Hf2Ge (I4/mcm), Re substituting for Hf, 1 in 16 | r2SCAN meta-GGA | unit-cell parameter a 6.520 angstrom | c-axis length 5.301 angstrom | ⟨d⟩ from the doped site to its 15 NNs 3.154 angstrom | per-atom volume change ΔV/V0 -2.145 %